{"compound": "Ga11Se16", "space_group": "P-4m2, #115", "system": "(111) face", "method": "r2SCAN", "surface energy σ [J/m^2]": 0.21}
{"compound": "Cs2CaSe2", "space_group": "Ibam, #72", "system": "(141) face", "method": "r²SCAN+rVV10", "surface energy σ [J/m^2]": 0.36}
{"compound": "LiGaSi2Se6", "space_group": "Cc", "system": "(010) surface", "method": "r2SCAN", "surface energy σ [J/m^2]": 0.31}
{"compound": "Co6Si2B", "space_group": "P-62m, #189", "system": "(21-30) face", "method": "r2SCAN", "surface energy σ [J/m^2]": 2.43}
{"compound": "CuS2Br6", "space_group": "P-1, #2", "system": "(011) face", "method": "r²SCAN+rVV10", "surface energy σ [J/m^2]": 0.19}
{"compound": "Ca2Ga3Ge", "space_group": "P3m1, #156", "system": "(0001) face", "method": "r2SCAN", "surface energy σ [J/m^2]": 0.92}
{"compound": "P2Se5", "space_group": "P2_1/c, #14", "system": "(001) face", "method": "r²SCAN+rVV10", "surface energy σ [J/m^2]": 0.17}
{"compound": "Zr3Ir", "space_group": "I-42m, #121", "system": "(100) face", "method": "r2SCAN", "surface energy σ [J/m^2]": 1.84}
{"compound": "YHf2N3", "space_group": "P-3m1", "system": "(10-11) surface", "method": "r2SCAN", "surface energy σ [J/m^2]": 1.99}
{"compound": "Ir", "system": "(111) face", "method": "r2SCAN", "surface energy σ [J/m^2]": 2.53}
{"compound": "Ba2LaAgF8", "space_group": "I4/mmm, #139", "system": "(111) face", "method": "r2SCAN", "surface energy σ [J/m^2]": 0.45}
{"compound": "La2IrCu", "space_group": "P2_1/m, #11", "system": "(101) face", "method": "r2SCAN", "surface energy σ [J/m^2]": 0.85}